Compound; Symmetry; Theory; Net moment [μB/atom]
Fe2As2O7; C2/m; PBE+U; 0.00
Ga3NbMn4; I4/mmm; DFT-PBEsol; 0.70